r²SCAN predicts that diffusion of the Cu vacancy along the coincidence interface of Al-terminated θ-CuAl2(001) with Ta-terminated WC-type TaN(0001) (matched at 3:15 surface cells, rotated by 15°, TaN strained by 0.1% and -3.7%) (remark: this method missed its lab check; an idealized interface) has a defect segregation energy with respect to bulk CuAl2 (negative = bound) of -0.70 eV. GGA-PBEsol predicts that diffusion of the pair of substitutional Mg and a vacancy on Al sites along the (211) twin boundary in θ-CuAl2 (remark: not checked against measurements) has a defect segregation energy with respect to bulk CuAl2 (negative = bound) of -0.47 eV.